Computed values

[HSE06] LiCe2CuO2Te2 in P-4m2: calculated E_g (direct) = 2.62 eV